According to r2SCAN, ScGe2 (#63) (uniaxial strain ∥ [001]: +3.6%) has a volume of 18.7 Å³ per atom.
At the r2SCAN level, Cs3BS2O (#6) shows a volume of 46.9 Å³ per atom.
According to optB88-vdW, Al3IrRh2 (#123) has a volume of 13.8 Å³ per atom.
According to r2SCAN, Li2KP (#160) has a volume of 23.5 Å³ per atom.